Calculated properties

* TaO [R-3m], at 4 GPa: r²SCAN lattice constant a 2.791 Å, lattice constant c 9.636 Å, density 15.10 g/cm³, mean distance to the nearest neighbour 2.275 Å, shortest distance from Ta to its first shell of neighbours 2.275 Å, longest distance from Ta to its first shell of neighbours 2.275 Å
* Ga5AlN5As [P3m1, no. 156]: PBEsol lowest optical phonon at the zone centre (negative if imaginary) 48.78 cm⁻¹